ScCu2 (I4/mmm) by r2SCAN (remark: doubtful: it includes the strain energy of another functional's geometry) -> formation energy -0.25 eV atom⁻¹
LaCuAs2 (P4/nmm) by LDA -> formation energy -0.90 eV atom⁻¹
ScGaAl2N4 (I-4) by r2SCAN (remark: doubtful: it includes the strain energy of another functional's geometry) -> formation energy -1.35 eV atom⁻¹
Ti2TaNbC4 (P4/mmm) by PBEsol -> formation energy -0.84 eV atom⁻¹
Ti2NbCN2 (I4mm) by PBEsol -> formation energy -1.40 eV atom⁻¹
Mg4AgPd3Sb4 (P-43m) by PET-OMAD-S (machine-learned potential) -> formation energy -0.54 eV atom⁻¹
LiPbF3 (Pm-3m) by PBEsol -> formation energy -2.56 eV atom⁻¹
ZrWC2 (P-6m2) by r2SCAN -> formation energy -0.49 eV atom⁻¹
WSiC2 (P-4m2) by PBEsol -> formation energy 0.45 eV atom⁻¹
HfCo2Si2 (I4/mmm) by LDA -> formation energy -0.86 eV atom⁻¹
TiTaSi2 (P4/mmm) by LDA -> formation energy -0.37 eV atom⁻¹
SiC (Cmmm) by SevenNet-0 (machine-learned potential) (remark: doubtful: it includes the strain energy of another functional's geometry) -> formation energy 0.25 eV atom⁻¹; vs measured: SiC (phase not stated): formation enthalpy = -65.3 kJ/mol, or -0.338 eV/atom (298 K, marked uncertain)
HfSiC2 (P3m1) by PBEsol -> formation energy -0.06 eV atom⁻¹
Ti2CGa MAX phase by PBE -> formation energy -0.80 eV atom⁻¹
AuCu2In (P3m1) by PET-OMat-S (machine-learned potential) (remark: doubtful: it relaxed to a cell whose proportions differ from the given one's by over 8%) -> formation energy 0.13 eV atom⁻¹
SrGa2 (P6/mmm) by PBE (remark: doubtful: it includes the strain energy of another functional's geometry) -> formation energy -0.56 eV atom⁻¹
CaMg3O4 (Pm-3m) by PBE -> formation energy -2.66 eV atom⁻¹
Nb3Au5 (Im-3m) by PET-OMAD-S (machine-learned potential) -> formation energy 0.09 eV atom⁻¹
Nb2MoCN2 (P3m1) by PBE -> formation energy -0.78 eV atom⁻¹
NiCu3 (P-6m2) by r2SCAN -> formation energy 0.03 eV atom⁻¹
AgTlSe2 (I-42d) by PET-OMAD-S (machine-learned potential) -> formation energy -0.15 eV atom⁻¹
WMo3N4 (P-6m2) by PBE (remark: doubtful: it includes the strain energy of another functional's geometry) -> formation energy -0.37 eV atom⁻¹
Ru2CuAl (I-4m2) by SevenNet-l3i5 (machine-learned potential) -> formation energy -0.14 eV atom⁻¹
half-Heusler MgNiBi (F-43m) by r2SCAN (remark: doubtful: it includes the strain energy of another functional's geometry) -> formation energy -0.21 eV atom⁻¹